PBE0@PBE gives a (112̄0) slab of NaBiTe₂ (No. 160) (7.9 Å thick layer) a calculated direct gap E_g,dir of 2.212 eV.
rVV10 predicts that a two-dimensional (2D) nanosheet of MoSTe (No. 8) (3-layer-thick film) has a calculated direct gap E_g,dir of 0.566 eV.
HSE06@PBE predicts that Al₂CS (No. 156) has a calculated direct gap E_g,dir of 3.156 eV.
DFT (PBEsol) gives a (112̄0) slab of ordered Cd₀.₅Hg₀.₅Te (No. 156) (4.6 Å thick layer) a calculated direct gap E_g,dir of 1.929 eV.